Calculated properties

6-cation-layer brookite TiO2(100) slab in vacuum, Miller indices referred to a 9.2 × 5.4 × 5.1 Å cell, 1 H2O adsorbed per 28 Å² surface cell on each side by HSE06 on r2SCAN+rVV10 geometries (remark: not checked against measurements; sensitive to the arrangement of H; the k-mesh can miss a band edge) -> electron affinity (from the bulk band edge, mean of both faces) 4.33 eV
Pca2_1 ZrO2 (001) slab in vacuum (4 cation layers), c-axis polarization, per 27 Å² cell: 1 extra OH⁻ on the positive side, 1 extra H⁺ on the negative side by HSE06 on r2SCAN+rVV10 geometries (remark: not checked against measurements; sensitive to the arrangement of H; the k-mesh can miss a band edge) -> electron affinity (from the bulk band edge, polarization's positive face) 2.10 eV, electron affinity (from the bulk band edge, polarization's negative face) 2.16 eV
vacuum-separated Hf0.5Zr0.5O2 (001) slab containing 8 cation layers and constructed from the monoclinic structure (space group P21/c), Hf/Zr alternating plane by plane, after adsorption of 2 H2O per side per 27 Å² cell by r2SCAN+rVV10 (remark: not checked against measurements; sensitive to the arrangement of H; the k-mesh can miss a band edge) -> electron affinity (from the bulk band edge, face with the higher vacuum level) 2.16 eV, electron affinity (from the bulk band edge, face with the lower vacuum level) 1.85 eV
a free-standing (100) film of 6 cation layers cut from antipolar orthorhombic (Pbca) HfO2, indexed on a 10.0 × 5.2 × 5.0 Å cell, with 2 × (O replaced by 2 F) on each face per 26 Å² cell by one-shot HSE06 on r2SCAN+rVV10 orbitals and geometries (remark: not checked against measurements; the k-mesh can miss a band edge) -> electron affinity (from the bulk band edge, mean of both faces) 2.47 eV
a free-standing (100) film of 6 cation layers cut from rutile (P42/mnm) SnO2, at +2% biaxial strain, bare by one-shot HSE06 on r2SCAN+rVV10 orbitals and geometries (remark: not checked against measurements; a one-shot gap may be too wide; the k-mesh can miss a band edge) -> electron affinity (mean of both faces) 6.29 eV, computed band gap (counting any surface states) 2.79 eV
(100)-cut slab of θ-Al2O3 (C2/m) with 4 cationic layers and vacuum on both sides, hkl relative to a 11.8 Å × 2.9 Å × 5.6 Å cell, unpassivated by HSE06 on r2SCAN+rVV10 geometries (remark: not checked against measurements; the k-mesh can miss a band edge) -> electron affinity (from the bulk band edge, mean of both faces) 1.22 eV